hcp Cd: calculated and measured properties

Band gap
- calculated, HSE: 0.00 eV
- calculated, AM05: 0.00 eV
- calculated, BLYP: 0.00 eV
- calculated, optB86b-vdW: 0.00 eV
- calculated, GGA-PBE: 0.00 eV
- calculated, MS2: 0.00 eV
- calculated, SOGGA: 0.00 eV
- calculated, LDA: 0.00 eV
- calculated, vdW-DF-cx: 0.00 eV
- calculated, r²SCAN: 0.00 eV
- calculated, AM05+SOC: 0.00 eV
- calculated, r²SCAN+D3(BJ): 0.00 eV
- calculated, r²SCAN+rVV10: 0.00 eV
- calculated, GGA-PBEsol: 0.00 eV
- measured: 0 eV (a metal, no gap)